DFT results

Silicon incorporated on the aluminum sublattice (Si_Al) (site 2 of 3) in tetragonal SrGa2Al6 (P4/mmm) (1-in-24 replacement) was studied in MACE-MPA-0 (machine-learned potential), where its ΔE_sub equals 0.47 eV.

Within HSE06, tellurium incorporated on the sulfur sublattice (Te_S) (site 6 of 6) in triclinic Cd4Hg3S6Se (P1) (1-in-12 replacement) (remark: doubtful: it includes the strain energy of another functional's geometry) is found to have a ΔE_sub of 0.30 eV.

Within r2SCAN+SOC, phosphorus incorporated on the tellurium sublattice (P_Te) in tetragonal AgHg2GaTe4 (I-42m) (1-in-16 replacement) (remark: doubtful: it includes the strain energy of another functional's geometry) is found to have a ΔE_sub of 0.83 eV.

Within r²SCAN, manganese incorporated on the cadmium sublattice (Mn_Cd) (site 1 of 6) in orthorhombic Cd8S5SeTe2 (Pmm2) (1-in-16 replacement) is found to have a ΔE_sub of -0.35 eV.

Within r2SCAN+rVV10, zirconium incorporated on the tin sublattice (Zr_Sn) in NaCl-type stannous telluride (1-in-16 replacement) is found to have a ΔE_sub of -0.11 eV.

Bromine incorporated on the tellurium sublattice (Br_Te) (site 3 of 3) in triclinic Sc5GeTe5 (P-1) (1-in-15 replacement) was studied in LDA (remark: doubtful: it includes the strain energy of another functional's geometry), where its ΔE_sub equals -0.57 eV.

Within rVV10, sulfur incorporated on the tellurium sublattice (S_Te) (site 2 of 5) in trigonal TiPt4Se5Te5 (P3m1) (1-in-15 replacement) is found to have a ΔE_sub of -0.23 eV.

Within HSE06, tungsten incorporated on the niobium sublattice (W_Nb) in tetragonal ordered Ta2.5Nb0.5Rh (P-4m2) (1-in-4 replacement) is found to have a ΔE_sub of 0.67 eV.